Computed values

| Crystal | Space group | Case | Theory | Remark | Result |
|---|---|---|---|---|---|
| Ta in hcp Ru at the symmetric tilt grain boundary with boundary plane (11-24) and rotation axis [1-100] | - | most compressed Ru substitutional site, solute coverage 1/0.65 nm⁻² | DFT-r2SCAN | this method missed its lab check | segregation energy from a substitutional site in bulk Ru (negative if bound) -0.04 eV |
| amorphous InGaZnO4 (cooled at 270 K/ps) | - | H atom (neighbours In at 1.75 Å (which has 5 O), Zn at 1.99 Å (4 O); nearest O at 2.52 and 2.55 Å) at interstitial H (charge -1; as H on metal; nearest metals In at 1.8 Å, Zn at 2.0 Å, Zn at 2.5 Å, Ga at 3.2 Å and Zn at 3.2 Å) | LAK on r²SCAN geometries | such values missed their lab check, which had only other elements; a learned potential made the glass; usually not the lowest form at this charge; includes a lasting rearrangement of the glass | quadrupole coupling C_Q of ²H 0.069 MHz; field-gradient asymmetry η 0.08 |
| Co-for-Pt substitution in a freestanding 1T-phase PtSe2 monolayer | - | - | r²SCAN+rVV10 | not checked against measurements | formation energy when neutral (from hcp Co and fcc Pt) 0.94 eV |
| amorphous SiO2 with 4.1 OH per 100 Å² of surface | - | reaction O-H* + HBpin → O-B(pin)* + H2 (HBpin = pinacolborane), 1.45 nm² periodic slab, gas held at 10 Pa | transition-state theory on rev-vdW-DF2//r²SCAN+rVV10 | this method missed its lab check on sticking probabilities; one patch of a glass that a learned potential made; the slab has a lower form | Arrhenius activation energy of the reaction from the adsorbed state (250 °C) 1.15 eV; log10 of the rate constant of the reaction from the adsorbed state in s⁻¹ (250 °C) 0.1; log10 of the reverse rate constant in s⁻¹ (250 °C) -2.2; log10 of the reaction probability per collision (250 °C) -8.7 |
| amorphous Si3N4 film surface with NH2 and NH site densities of 4.3 and 4.3 nm⁻², respectively | - | reaction N-H* + Hf(MeCp)2Me(OMe) → N-Hf(MeCp)2(OMe)* + CH4 (Hf(MeCp)2Me(OMe) = methoxo(methyl)bis(methylcyclopentadienyl)hafnium), supercell area of 1.16 nm² | rev-vdW-DF2//r²SCAN+rVV10 | not checked against measurements; its edge-sharing tetrahedra may be unusually reactive; one patch of a glass that a learned potential made; the slab has a lower form | reaction energy (from the separated reactants to the adsorbed products) -1.97 eV; reaction energy (from the separated reactants to the separated products) -1.82 eV; desorption energy of the gaseous product 0.15 eV |
| Pca2_1 ZrO2 (001) slab in vacuum (6 cation layers) | - | 1 by 2 cell, polar axis c, positive face takes up 1 OH⁻ and negative face an equal number of H⁺ per 53 Å² cell | r²SCAN+rVV10 | not checked against measurements; sensitive to the arrangement of H; the k-mesh can miss a band edge | ionisation energy (polarization's positive face) 8.03 eV; ionisation energy (polarization's negative face) 6.81 eV; electron affinity (polarization's positive face) 4.05 eV; electron affinity (polarization's negative face) 2.83 eV; theoretical band gap (counting any surface states) 4.0 eV |
| otherwise clean (10-10)-oriented GaN surface | - | reaction CH3* → CH2* + H* (decomposition of an adsorbed fragment; the group's H moves to a surface N atom that is three or more bonds from its site, and its C atom bonds to a surface Ga atom that is two bonds from its site) at two bonded surface atoms (Ga-CH3 and N-H), surface supercell of 1.32 nm² | ωB97M-V//r²SCAN+rVV10 | not checked against measurements | reaction energy 0.17 eV |
| Si(001) surface with a 2×1 surface unit cell and H termination | - | reaction SiH3(g) + H* → SiH4(g) (abstraction by a radical) at a surface Ge atom next to Si, surface supercell of 2.36 nm² | HSE06-D3(BJ)//r²SCAN+rVV10 with a ωB97M-V cluster correction | not checked against measurements | reaction energy (from the separated reactants to the separated products) -0.92 eV; reaction energy (from the separated reactants to the adsorbed products, before desorption) -1.22 eV; desorption energy of the gaseous product 0.30 eV |
| Ru(EtCp)2 adsorbed on fluorinated monoclinic HfO2(-111), with 18.3 F per nm² | - | coverage 0.76 × 10¹⁴ cm⁻², molecular state | RPBE-D3//r²SCAN+rVV10 | not checked against measurements; the surface is metastable, as it has a lower form; a bond of the surface opens | adsorption energy (negative if bound) -0.61 eV |
| MoSCl3⁻(g) → MoCl3⁻(g) + S(g) | - | - | ωB97M-V//ωB97X-D3(BJ) | not checked against measurements; unsure, as CCSD(T) disagrees | dissociation energy at 0 K 4.50 eV |
| TiN(111), with a full layer of O in the places of the next N, and H on one O in three | - | reaction RuCp2 → C10H9Ru* + H* (by C-H scission; RuCp2 = bis(cyclopentadienyl)ruthenium), 0.93 nm² cell | RPBE//r²SCAN+rVV10 | not checked against measurements | reaction energy (from the separated reactants to the adsorbed products) 2.58 eV |
| CH2CO(a) → CH2(a) + CO(a) on the molybdenum (110) surface | - | - | harmonic transition-state theory on RPBE//rev-vdW-DF2 | - | log10 of the forward rate constant in s⁻¹ (200 °C) 6.7; log10 of the forward rate constant in s⁻¹ (300 °C) 7.9; log10 of the forward rate constant in s⁻¹ (400 °C) 8.7; log10 of the backward rate constant in s⁻¹ (300 °C, per site at unit coverages) 4.0; log10 of the reaction probability per collision from the gas (300 °C) 0.0 |
| t-phase ZrO2 (space group P42/nmc) with 6.25 cation% La and 6.25 cation% Ta | - | coherent with the (001) plane of the polar phase at 0% biaxial strain, in its own most stable orientation, one SQS supercell (Zr28La2Ta2O64) | DFT (LDA) | not checked against measurements | shortest edge of the pseudocubic cell 5.051 Å; middle edge of the pseudocubic cell 5.052 Å; longest edge of the pseudocubic cell 5.230 Å |
| orthorhombic nickel monosilicide | Pnma, #62 | vacancy-mediated Mo diffusion, Ni-substitutional, in a pair with V_Ni, axes chosen so that c > a > b, rich limits at Δμ_i = 0 or zero vacancy formation energy, whichever is reached first, without other compounds | optB86b-vdW on r²SCAN geometries | the same calculation in r2SCAN missed its lab check; diffusion in real samples may be far faster | activation energy of diffusion with equilibrium vacancies (Ni-rich) 3.75 eV; activation energy of diffusion with equilibrium vacancies (Si-rich) 2.77 eV |
| gas-phase dissociation AlMe3(OH2) → AlMe2(OH2) + CH3 | - | - | CCSD(T)//ωB97X-D3(BJ) | not checked against measurements | bond dissociation energy at 0 K 3.67 eV |
| the reaction Si2H6* + Cl* → SiH3SiH2* + HCl* on Si-terminated C54-TiSi2(111) | - | - | r²SCAN+rVV10//rev-vdW-DF2 | not checked against measurements | reaction energy (each species adsorbed separately) 0.77 eV |